DFT results

ordered LaSe0.5S1.5 (Pc, no. 7)
functional: HSE
energy relative to the composition-weighted average of LaSe2 and LaS2 in their P21/c forms: 3.190 meV atom⁻¹